DFT results

| compound | functional | remark | result |
|---|---|---|---|
| ErAs (100)/PbSe (110) interface, lattice match 3 | r²SCAN+rVV10 | this method failed a lab check: work of separation | work of separation (WoS) 0.647 J m-2 |
| I-42d CaGeN2(001) on Ibam SiS2(010) | r²SCAN+rVV10 | - | work of separation (WoS) 0.360 J m-2; minimum distance across the interface d_min 2.98 Å; interfacial dipole energy 0.0719 eV |